With PBEsol, we obtain for Nb2PtNiCu2Al2 in P-4m2 a bulk modulus B0 of 189 GPa.
With HSE06, we obtain for As2BiGa in #160 a DOS within ~0.2 eV of EF of 0.198 states/eV per atom and an average Fermi velocity of 5.514 10⁵ m/s.
Calculations on AlCo3NiTa in #160 with EAM (force field) yield a single-crystal elastic constant C44 of 55.82 GPa, a Poisson's ratio νH in the Hill approximation of 0.331, a longitudinal wave speed cL in a polycrystal of 5.078 km/s, a transverse wave speed cT in a polycrystalline solid of 2.550 km/s and a Debye temperature ΘD from the average sound velocity of 361.4 K.
Calculations on Se10Sn2TiZr2 in #156 (-2.4% axial strain in the [1-100] direction) with PET-MAD-S 1.6+D3(BJ) (machine-learned potential) yield a ΔE vs. the undeformed cell of 4.677 meV per atom and a longitudinal stress in uniaxial tension (+) or compression (−) of -2.524 GPa.
Calculations on AgF6Pt in #148 (4 GPa) with r²SCAN (remark: doubtful: a missing or small moment may come from starting with too little spin, or none) yield a DOS within ~0.2 eV of EF of 0.970 states/eV per atom.
With MACE-MPA-0 (machine-learned potential), we obtain for La2Lu2In2O in I4/mmm (remark: without LO-TO splitting) a maximum zone-center phonon frequency (no LO-TO splitting) of 265 1/cm.
Calculations on In2Ti3Zn in #123 with SG4 yield a single-crystal elastic constant C33 of 154.1 GPa, a single-crystal elastic constant C44 of 92.41 GPa, a Poisson's ratio νH in the Hill approximation of 0.279, a longitudinal wave speed cL in a polycrystal of 5.213 km/s, a transverse wave speed cT in a polycrystalline solid of 2.887 km/s and a Debye temperature ΘD from the average sound velocity of 370.3 K.
Calculations on Nb2Os3Sn2 in #160 with rSCAN yield a theoretical direct gap Eg,dir of 0.964 eV.
With r²SCAN, we obtain for GaN4ScY2 in #119 a volume per atom of 12.8 Å3/atom.
With PBEsol, we obtain for AuRhO2 in R-3m (+3.6% shear strain between [1-100] and [0001]) (remark: doubtful: the gap is so narrow that the bands may be inverted) an electron band mass of 0.51 m_e.
Calculations on W3VS3Se5 in P3m1 with GAM (remark: doubtful: it includes the strain energy of another functional's geometry) yield a ΔHf of -0.21 eV/atom.
Calculations on AlCo4GeMn2 in #123 (-1.5% axial strain in the [001] direction) with r²SCAN yield a total magnetic moment per atom of 1.14 μB/atom.